GW (G0W0 from r2SCAN) run on BaSrLaTaO6 [Cm] finished: calculated E_gap = 5.29 eV
GW (G0W0 from r2SCAN) run on ordered Sn₀.₇₅Si₀.₂₅SSe [P2/m, #10] finished: calculated E_gap = 1.57 eV
DFT (r2SCAN) run on Sr6AgIn [I4/mmm], +1.5% uniaxial strain along [110] finished: lattice parameter a = 5.836 Å, cell length c = 20.64 Å, mass density = 3.536 g/cm³, mean nearest-neighbor separation = 3.620 Å, shortest Ag–X distance (X in the first shell) = 3.464 Å, maximum distance from Ag to its first-shell neighbors = 3.464 Å
DFT (r2SCAN) run on InGa4PAs4 [R3m], at 6 GPa finished: cell volume per atom = 21.7 Å3/atom
DFT (LDA) run on NbRuIr₂ [P4/mmm, #123] finished: density of states within about 0.2 eV of the Fermi energy = 0.688 states/eV per atom, mean Fermi velocity ⟨vF⟩ = 5.168 10⁵ m/s
hybrid DFT (HSE06) run on TiRhCoPb [F-43m] (remark: not the ground state) finished: Hill-averaged Poisson ratio = 0.354, longitudinal wave speed cL in a polycrystal = 4.600 km/s, polycrystalline shear wave velocity = 2.188 km/s, Debye temperature from elastic constants = 292.4 K
r2SCAN+rVV10 run on stannite-type CuMn₂InSe₄ [I4̄2m, #121], +0.5% uniaxial deformation along [110] finished: net magnetic moment μ = 0.00 μB/atom
DFT (PBEsol) run on ordered Ge₁.₇₅Si₀.₂₅C [P3m1, #156] finished: density of states within about 0.4 eV of the Fermi energy = 0.250 states/eV per atom
DFT (PBEsol) run on ordered Al₀.₅Ga₀.₅ [R3̄m, #166] finished: cell volume per atom = 16.7 Å3/atom
DFT (r2SCAN) run on Nb₇Co₆ [R3̄m, #166], +2% uniaxial deformation along [11̄00] finished: cell length c = 25.68 Å, mass density = 9.023 g/cm³, mean nearest-neighbor separation = 2.526 Å, shortest Nb–X distance (X in the first shell) = 2.496 Å, maximum distance from Nb to its first-shell neighbors = 3.195 Å, average transverse strain = -0.505 %
PBEsol+DMFT run on Ni3Cd [I4/mmm] finished: maximum dynamically screened moment of a d shell in the paramagnetic state = 0.275 μ_B, largest instantaneous d-shell magnetic moment = 0.990 μ_B, mass enhancement m*/m = 2.234
SCAN run on Pb₃TaHf₂O₉ [P3̄m1, #164] finished: density of states within about 0.4 eV of the Fermi energy = 0.308 states/eV per atom
hybrid DFT (HSE06) run on VTaO₄ [P2/c, #13] finished: maximum site-projected spin moment = 1.666 μ_B
LAK run on ordered InAs₀.₂₅P₀.₂₅Sb₀.₅ [I4̄, #82] finished: calculated minimum direct band gap = 0.588 eV
TASK run on La₂CCl₂ [P3̄m1, #164], at the lattice parameters of Gd₂CCl₂ finished: directionally averaged hole effective mass (harmonic mean) = 1.955 m_e
MACE-MPA-0 (machine-learned potential) run on Ti₂MnFePt₂Al₂ [P4̄m2, #115] finished: formation energy = -0.70 eV/atom
revTPSS run on NaSb [P2₁/c, #14] finished: average electron effective mass = 0.27 m_e
HSEsol run on beta-Ga2Se3 [Cc], +2% uniaxial strain along [001] finished: calculated E_gap = 1.98 eV; vs expt.: unstrained Ga2Se3 (β, Cc): band gap = 1.96 eV (300 K, indirect, electroabsorption)
DFT (r2SCAN) run on La₃Te₄ [I4̄3d, #220] finished: calculated E_gap = 0.00 eV
DFT (r2SCAN) run on CaCoF5 [C2/m], -1% biaxial strain in the (001) plane finished: calculated minimum direct band gap = 1.301 eV
PET-OMAD-S (machine-learned potential) run on BeHg₃S₂Se₂ [R3m, #160] finished: second-order elastic constant C44 = 15.57 GPa, Hill-averaged Poisson ratio = 0.391, longitudinal wave speed cL in a polycrystal = 3.205 km/s, polycrystalline shear wave velocity = 1.357 km/s, Debye temperature from elastic constants = 158.6 K
DFT (LDA) run on C₅FeO₅ [C2/c, #15], under an applied pressure of 1 GPa finished: calculated minimum direct band gap = 3.540 eV
HSE06+D3 run on CaAgTeBr [R3̄m, #166], at the lattice parameters of CaAgTeI finished: mean nearest-neighbor separation = 2.919 Å, mean Br-site bond distance (CN = 3) = 2.981 Å
DFT (LDA) run on MoS₂ (molybdenum disulfide) [P6̄m2, #187] finished: median photon energy of the optical transitions = 3.888 eV